Simulation summary

HSE06 predicts that Si on N's site next to a vacancy of N in β-Si3N4 (space group P63/m) (charge -1, spin 1/2, on the N site with 3 Si at a mean 1.74 Å and the N site with 3 Si at a mean 1.74 Å, about C1 symmetry, nucleus: Si with 3 Si at 2.17 to 2.21 Å, part of the defect, 2.54 Å from the atom with the most spin) (remark: this charge is never the stable one) has an integrated spin magnetization in the atom's Voronoi volume of 0.102 electrons, a s-projected spin magnetization within the atom's PAW sphere of 0.017 electrons, an atomic p spin population ρ_p (PAW sphere) of 0.006 electrons and an integrated d spin density inside the atomic PAW sphere of 0.014 electrons.
DD-PBE0 on HSE06 geometries gives F_O in ferroelectric orthorhombic hafnium oxide (charge 0, spin 1/2, on the O site with 3 Hf at a mean 2.10 Å, about C1 symmetry, nucleus: Hf with 7 O at 2.07 to 2.19 Å, 3.3 Å from the atom with the most spin) (remark: this charge is never the stable one; the electron may be partly the host's own) an integrated spin magnetization in the atom's Voronoi volume of 0.072 electrons.
PBEsol on HSE06 geometries predicts that the F_O–P_Si center in alpha-quartz silica (charge -1, spin 1/2, about C1 symmetry, nucleus: Si with 3 O at 1.67 to 1.71 Å, 1 F at 1.69 Å and 1 P at 2.47 Å, 2.47 Å from the atom with the most spin) (remark: this charge is never the stable one) has an integrated spin magnetization in the atom's Voronoi volume of 0.242 electrons.
DD-PBE0 on HSE06 geometries predicts that the Ge_Si–Zn_Si center in diamond cubic silicon (space group #227) (charge +1, spin 3/2, about C3v symmetry, nucleus: Si with 4 Si at 2.36 Å, 6.01 Å from the atom with the most spin, mean of 3 alike) (remark: the ground state is unsure; probably depends on the cell's size; sensitive to the k-mesh) has an integrated spin magnetization in the atom's Voronoi volume of 0.033 electrons.
DD-PBE0 on HSE06 geometries predicts that the V_O–V_Sn center in cassiterite (tin dioxide) (charge -1, spin 1/2, about C1 symmetry, nucleus: Sn with 6 O at 2.02 to 2.08 Å, 3.93 Å from the atom with the most spin) has an integrated spin magnetization in the atom's Voronoi volume of 0.000 electrons.
DD-PBE0 on HSE06 geometries predicts that As on Si's site next to interstitial O in 4H-SiC (space group P63mc) (4H polytype, charge 0, spin 1/2, on the quasi-cubic site of Si, about C1 symmetry, nucleus: Si with 1 O at 1.63 Å and 3 C at 1.85 to 1.87 Å, with the most spin) (remark: this charge is never the stable one; probably depends on the cell's size) has an integrated spin magnetization in the atom's Voronoi volume of 0.179 electrons.
DD-PBE0 on HSE06 geometries predicts that P_Si in sinoite (disilicon dinitride oxide) (charge -2, spin 1/2, about C1 symmetry, nucleus: Si with 1 O at 1.62 Å and 3 N at 1.71 to 1.72 Å, 2.73 Å from the atom with the most spin) (remark: this charge is never the stable one) has an integrated spin magnetization in the atom's Voronoi volume of 0.009 electrons.
r²SCAN on HSE06 geometries predicts that the Mg_Al–H_i center in sapphire (alumina) (charge +1, spin 1/2, about C1 symmetry, nucleus: Al with 6 O at 1.84 to 2.05 Å, 1.99 Å from the atom with the most spin) (remark: this charge is never the stable one) has an integrated spin magnetization in the atom's Voronoi volume of -0.006 electrons.
r²SCAN on HSE06 geometries predicts that Fe on Hf's site in HfZrO4 (space group Pc) (polar orthorhombic phase, Hf and Zr in alternate (001) planes, charge 0, spin 3, about C1 symmetry, nucleus: Fe with 6 O at 2.03 to 2.09 Å, part of the defect and with the most spin) (remark: a lower, rearranged state exists) has an integrated spin magnetization in the atom's Voronoi volume of 4.188 electrons.
r²SCAN on HSE06 geometries gives N on O's site in monoclinic ZrO2 (space group P21/c) (charge +2, spin 1/2, on the O site with 3 Zr at a mean 2.09 Å, about C1 symmetry, nucleus: O with 3 Zr at 2.07 to 2.18 Å, 2.63 Å from the atom with the most spin) an integrated spin magnetization in the atom's Voronoi volume of 0.033 electrons.
PBEsol on HSE06 geometries gives a vacancy of Ga in zinc-blende GaAs (space group F-43m) (charge -2, spin 1/2, about C3v symmetry, nucleus: Ga with 4 As at 2.45 to 2.48 Å, 2.45 Å from the atom with the most spin, mean of 3 alike) (remark: sensitive to the k-mesh) an integrated spin magnetization in the atom's Voronoi volume of 0.016 electrons.
HSE06 predicts that V_Ge in zinc-blende SiGe (an ordered alloy, charge -1, spin 1/2, about Cs symmetry, nucleus: Ge with 4 Si at 2.40 to 2.46 Å, 2.46 Å from the atom with the most spin) (remark: a lower, rearranged state exists; the state is in doubt; the ground state is unsure) has an integrated spin magnetization in the atom's Voronoi volume of 0.055 electrons, a s-projected spin magnetization within the atom's PAW sphere of 0.006 electrons, an atomic p spin population ρ_p (PAW sphere) of 0.024 electrons and an integrated d spin density inside the atomic PAW sphere of 0.003 electrons.
HSE06 predicts that V_Si in zircon-type hafnium silicate (charge -1, spin 1/2, about C1 symmetry, nucleus: Si with 4 O at 1.63 Å, 2.91 Å from the atom with the most spin) has an integrated spin magnetization in the atom's Voronoi volume of 0.000 electrons.
r²SCAN on HSE06 geometries gives P on O's site in InGaZnO4 (space group P2/m) (Ga and Zn ordered in rows, charge +2, spin 1/2, on the O site with 2 Ga and 2 Zn at a mean 2.03 Å, about C1 symmetry, nucleus: P with 1 O at 1.61 Å, 1 Zn at 2.30 Å and 2 Ga at 2.32 Å, part of the defect and with the most spin) (remark: this charge is never the stable one) an integrated spin magnetization in the atom's Voronoi volume of 0.468 electrons.
HSE06 predicts that the V_In–V_P center in cubic indium phosphide (space group #216) (charge +1, spin 1/2, about Cs symmetry, nucleus: P with 3 In at 2.51 to 2.53 Å, 3.98 Å from the atom with the most spin, mean of 2 alike) has an integrated spin magnetization in the atom's Voronoi volume of 0.025 electrons, a s-projected spin magnetization within the atom's PAW sphere of 0.003 electrons and an atomic p spin population ρ_p (PAW sphere) of 0.012 electrons.
PBEsol on HSE06 geometries gives Co_Ga in hexagonal gallium nitride (charge -1, spin 3/2, about C3v symmetry, nucleus: Co with 4 N at 2.02 to 2.03 Å, part of the defect and with the most spin) an integrated spin magnetization in the atom's Voronoi volume of 2.408 electrons.
PBEsol on HSE06 geometries gives F_O in rutile titanium dioxide (space group #136) (charge 0, spin 1/2, about Cs symmetry, nucleus: Ti with 5 O at 1.98 to 2.04 Å and 1 F at 2.08 Å, with the most spin) an integrated spin magnetization in the atom's Voronoi volume of 0.418 electrons.